| compound | symmetry | theory | modulus of rigidity (Hill average) [GPa] | polycrystalline Young's modulus (Hill) [GPa] | maximum zone-centre vibrational frequency of the computational cell [cm-1] | Poisson's ratio from the Hill-averaged bulk and shear moduli | polycrystalline P-wave velocity [km/s] | polycrystalline transverse sound velocity [km/s] |
|---|---|---|---|---|---|---|---|---|
| Ru3RhAl8 | Immm | SevenNet-l3i5 (machine-learned potential) | 32.94 | 91.79 | 429.4 | 0.393 | 5.542 | 2.325 |